Simulation summary

a calculation of effective masses (r2SCAN on HSE06's structure, without spin-orbit coupling) predicts that calcite-type gallium orthoborate has a hole mass in the lightest direction of 2.02 mₑ, a hole mass in the heaviest direction of 3.71 mₑ, a holes' distance to the next band at their edge of 0.26 eV, an electrons' least distance to the next band, among the states near their edge of 2.24 eV and a holes' least distance to the next band, among the states near their edge of 0.00 eV.

r2SCAN+D4 gives ordered W$_{0.5}$Mo$_{0.5}$O$_{3}$ [P4mm, #99] a hole mass in the lightest direction of 1.10 mₑ and a holes' distance to the next band at their edge of 0.07 eV.

a calculation of effective masses (r2SCAN on HSE06's structure, without spin-orbit coupling) predicts that ZnAl2Se4 [Fd-3m] has a hole mass in the lightest direction of 0.56 mₑ, a hole mass in the heaviest direction of 0.56 mₑ, a holes' distance to the next band at their edge of 0.60 eV, an electrons' least distance to the next band, among the states near their edge of 0.01 eV, a holes' least distance to the next band, among the states near their edge of 0.00 eV and a mean mass of the heavier carrier in r2SCAN of 0.56 mₑ.

a calculation of effective masses (r2SCAN on HSE06's structure, without spin-orbit coupling) gives AuCuLu$_{2}$Se$_{4}$ [P3m1, #156] a hole mass in the lightest direction of 0.539 mₑ, a hole mass in the heaviest direction of 1.32 mₑ and a holes' distance to the next band at their edge of 0.00 eV.

a calculation of effective masses (r2SCAN on HSE06's structure, without spin-orbit coupling) predicts that CaB$_{3}$C$_{4}$N [P$\bar{6}$m2, #187] has a hole mass in the lightest direction of 0.34 mₑ, a hole mass in the heaviest direction of 3.78 mₑ, a holes' distance to the next band at their edge of 2.94 eV, an electrons' least distance to the next band, among the states near their edge of 1.32 eV, a holes' least distance to the next band, among the states near their edge of 2.69 eV and a mean mass of the heavier carrier in r2SCAN of 0.59 mₑ.

a calculation of effective masses (r2SCAN on HSE06's structure, without spin-orbit coupling) predicts that RhPS [Pca2$_{1}$, #29] has a hole mass in the lightest direction of 0.58 mₑ, a hole mass in the heaviest direction of 0.64 mₑ, a holes' distance to the next band at their edge of 0.29 eV, an electrons' least distance to the next band, among the states near their edge of 0.09 eV, a holes' least distance to the next band, among the states near their edge of 0.00 eV and a distance from the electrons' edge to the other spin's of 0.00 eV.

a calculation of effective masses (r2SCAN on HSE06's structure, without spin-orbit coupling) gives hexagonal zinc monoselenide a hole mass in the lightest direction of 0.89 mₑ, a hole mass in the heaviest direction of 1.33 mₑ, a holes' distance to the next band at their edge of 0.00 eV, an electrons' least distance to the next band, among the states near their edge of 0.87 eV, a holes' least distance to the next band, among the states near their edge of 0.00 eV and a mean mass of the heavier carrier in r2SCAN of 1.00 mₑ. In experiments on ZnSe (zincblende, F-43m), the hole mass is 0.6 m_e.

a calculation of effective masses (r2SCAN on HSE06's structure, without spin-orbit coupling) predicts that GaInO$_{3}$ [R3m, #160] has a hole mass in the lightest direction of 1.65 mₑ, a hole mass in the heaviest direction of 2.71 mₑ, a holes' distance to the next band at their edge of 0.50 eV, an electrons' least distance to the next band, among the states near their edge of 4.02 eV and a holes' least distance to the next band, among the states near their edge of 0.20 eV.

a calculation of effective masses (r2SCAN on HSE06's structure, without spin-orbit coupling) gives Mg$_{6}$SbAsN$_{2}$ [P4/mmm, #123] a hole mass in the lightest direction of 0.29 mₑ, a hole mass in the heaviest direction of 3.47 mₑ, a holes' distance to the next band at their edge of 0.00 eV, an electrons' least distance to the next band, among the states near their edge of 0.00 eV, a holes' least distance to the next band, among the states near their edge of 0.00 eV and a distance from the electrons' edge to the other spin's of 0.00 eV.

a calculation of effective masses (r2SCAN on HSE06's structure, without spin-orbit coupling) predicts that zircon-type yttrium orthoarsenate [I4$_{1}$/amd, #141] has a hole mass in the lightest direction of 2.61 mₑ, a hole mass in the heaviest direction of 6.51 mₑ, a holes' distance to the next band at their edge of 0.36 eV, an electrons' least distance to the next band, among the states near their edge of 1.86 eV, a holes' least distance to the next band, among the states near their edge of 0.02 eV and a distance from the electrons' edge to the other spin's of 0.00 eV.

a calculation of effective masses (r2SCAN on HSE06's structure, without spin-orbit coupling) gives GaY$_{2}$TlS$_{4}$ [R$\bar{3}$m, #166] a hole mass in the lightest direction of 0.23 mₑ, a hole mass in the heaviest direction of 0.54 mₑ, a holes' distance to the next band at their edge of 1.48 eV, an electrons' least distance to the next band, among the states near their edge of 0.05 eV and a holes' least distance to the next band, among the states near their edge of 1.30 eV.

a calculation of effective masses (r2SCAN on HSE06's structure, without spin-orbit coupling) gives Li$_{5}$AsSe$_{4}$Br$_{2}$ [Amm2, #38] a hole mass in the lightest direction of 0.83 mₑ, a hole mass in the heaviest direction of 4.30 mₑ, a holes' distance to the next band at their edge of 0.56 eV, an electrons' least distance to the next band, among the states near their edge of 1.92 eV, a holes' least distance to the next band, among the states near their edge of 0.31 eV and a mean mass of the heavier carrier in r2SCAN of 1.74 mₑ.

a calculation of effective masses (r2SCAN on LDA's structure, without spin-orbit coupling) predicts that CaGeN$_{2}$ [P2$_{1}$2$_{1}$2$_{1}$, #19] has a hole mass in the lightest direction of 0.72 mₑ, a hole mass in the heaviest direction of 3.25 mₑ, a density-of-states mass of the holes of 1.77 mₑ, a holes' distance to the next band at their edge of 0.28 eV and a holes' least distance to the next band, among the states near their edge of 0.22 eV.

a calculation of effective masses (r2SCAN on HSE06's structure, without spin-orbit coupling) predicts that hexagonal delafossite copper scandium oxide has a hole mass in the lightest direction of 2.43 mₑ, a hole mass in the heaviest direction of 11.2 mₑ, a holes' distance to the next band at their edge of 0.00 eV, an electrons' least distance to the next band, among the states near their edge of 0.40 eV and a holes' least distance to the next band, among the states near their edge of 0.00 eV.

a calculation of effective masses (r2SCAN on HSE06's structure, without spin-orbit coupling) predicts that half-Heusler MgLiSb [F$\bar{4}$3m, #216] has a hole mass in the lightest direction of 0.47 mₑ, a hole mass in the heaviest direction of 0.47 mₑ, a holes' distance to the next band at their edge of 0.00 eV, an electrons' least distance to the next band, among the states near their edge of 0.92 eV, a holes' least distance to the next band, among the states near their edge of 0.00 eV and a mean mass of the heavier carrier in r2SCAN of 0.47 mₑ.

a calculation of effective masses (r2SCAN on HSE06's structure, without spin-orbit coupling) gives cubic spinel Zn2GeO4 [Fd-3m] a hole mass in the lightest direction of 2.29 mₑ, a hole mass in the heaviest direction of 2.29 mₑ, a holes' distance to the next band at their edge of 0.00 eV, an electrons' least distance to the next band, among the states near their edge of 1.92 eV, a holes' least distance to the next band, among the states near their edge of 0.00 eV and a distance from the electrons' edge to the other spin's of 0.00 eV.

a calculation of effective masses (r2SCAN on HSE06's structure, without spin-orbit coupling) gives CdRbBO$_{3}$ [P2$_{1}$3, #198] a hole mass in the lightest direction of 3.41 mₑ, a hole mass in the heaviest direction of 3.41 mₑ, a holes' distance to the next band at their edge of 0.22 eV, an electrons' least distance to the next band, among the states near their edge of 2.86 eV, a holes' least distance to the next band, among the states near their edge of 0.00 eV and a distance from the electrons' edge to the other spin's of 0.00 eV.

a calculation of effective masses (r2SCAN on HSE06's structure, without spin-orbit coupling) predicts that enargite Cu$_{3}$AsS$_{4}$ has a hole mass in the lightest direction of 0.70 mₑ, a hole mass in the heaviest direction of 1.58 mₑ, a holes' distance to the next band at their edge of 0.06 eV, an electrons' least distance to the next band, among the states near their edge of 0.28 eV, a holes' least distance to the next band, among the states near their edge of 0.00 eV and a mean mass of the heavier carrier in r2SCAN of 1.08 mₑ.

a calculation of effective masses (r2SCAN on HSE06's structure, without spin-orbit coupling) predicts that SnAlLaSrO$_{6}$ [R3, #146] has a hole mass in the lightest direction of 1.76 mₑ, a hole mass in the heaviest direction of 1.76 mₑ, a holes' distance to the next band at their edge of 0.85 eV, an electrons' least distance to the next band, among the states near their edge of 0.65 eV and a holes' least distance to the next band, among the states near their edge of 0.43 eV.

a calculation of effective masses (r2SCAN on HSE06+D3's structure, without spin-orbit coupling) gives GaSeCl [Pca21] a hole mass in the lightest direction of 0.79 mₑ, a hole mass in the heaviest direction of 4.65 mₑ, a holes' distance to the next band at their edge of 0.09 eV, an electrons' least distance to the next band, among the states near their edge of 0.36 eV and a holes' least distance to the next band, among the states near their edge of 0.00 eV.

a calculation of effective masses (r2SCAN on HSE06's structure, without spin-orbit coupling) gives BeGeAs$_{2}$ [I$\bar{4}$2d, #122] a hole mass in the lightest direction of 0.31 mₑ, a hole mass in the heaviest direction of 0.33 mₑ, a holes' distance to the next band at their edge of 0.00 eV, an electrons' least distance to the next band, among the states near their edge of 0.00 eV, a holes' least distance to the next band, among the states near their edge of 0.00 eV and a mean mass of the heavier carrier in r2SCAN of 0.36 mₑ.

a calculation of effective masses (r2SCAN on HSE06's structure, without spin-orbit coupling) gives silver indium disulfide (AgInS$_{2}$) [R$\bar{3}$m, #166] a hole mass in the lightest direction of 0.36 mₑ, a hole mass in the heaviest direction of 0.66 mₑ, a holes' distance to the next band at their edge of 2.02 eV, a least vertical distance from the electrons' band to the next, near its edge, in r2SCAN of 2.98 eV and a holes' least distance to the next band, among the states near their edge of 0.10 eV.

a calculation of effective masses (r2SCAN on HSE06's structure, without spin-orbit coupling) gives PtRb$_{2}$S [Cmcm, #63] a hole mass in the lightest direction of 0.71 mₑ, a hole mass in the heaviest direction of 5.57 mₑ, a holes' distance to the next band at their edge of 0.60 eV, an electrons' least distance to the next band, among the states near their edge of 0.50 eV and a holes' least distance to the next band, among the states near their edge of 0.53 eV.

r2SCAN+rVV10 predicts that Li2BaP2 [I4/mmm] has a hole mass in the lightest direction of 0.35 mₑ, a hole mass in the heaviest direction of 0.85 mₑ, a density-of-states mass of the holes of 1.93 mₑ, a holes' distance to the next band at their edge of 0.54 eV, a holes' least distance to the next band, among the states near their edge of 0.00 eV and a distance from the holes' edge to the other spin's of 0.00 eV.